DFT results

Co6N in P-31m (no spin) was studied in PBEsol, where its average volume per atom equals 9.5 Å^3/atom.

Within PET-OMat-S (machine-learned potential), EuNiPb3 in I4mm is found to have a B_0 of 48 GPa.

Within PBEsol, La2YBiTe2 in #44 (+1.2% [001] uniaxial strain) is found to have an average volume per atom of 32.1 Å^3/atom.

Pd6CdSb in P4/mmm was studied in PBEsol, where its formation energy equals -0.36 eV atom⁻¹.